formula	space group	system	theory	result
Li2PdSi	P63/mmc	-	DFT-r2SCAN	magnetic moment 0.0 μB/atom
copper tantalum sulfide (Cu₃TaS₄)	P4̄3m	temperature: 300	Boltzmann equation in PET-MAD, on a structure that the potential relaxed and DFT didn't	share of the lattice thermal conductivity that is tunnelling between modes at 300 K by the Boltzmann equation in a learned potential 2.62 %; share of the heat-carrying phonons' scattering that is by four-phonon collisions at 300 K by the Boltzmann equation in a learned potential 14.2 %; free path beyond which half of the heat is carried at 300 K by the Boltzmann equation in a learned potential 69.1 nm; lattice thermal conductivity along a at 300 K by the Boltzmann equation in a learned potential 4.12 W/(m K); lattice thermal conductivity along b at 300 K by the Boltzmann equation in a learned potential 4.12 W/(m K); lattice thermal conductivity along c at 300 K by the Boltzmann equation in a learned potential 4.12 W/(m K)